According to DFT-r2SCAN, Au (space group Fm-3m) (in shear on (111) along [1-10], other stresses relaxed) has a shortest Au-Au distance (among the unstrained crystal's neighbours, at the highest stress) of 2.87 Å and a longest Au-Au distance (among the unstrained crystal's neighbours, at the highest stress) of 3.04 Å.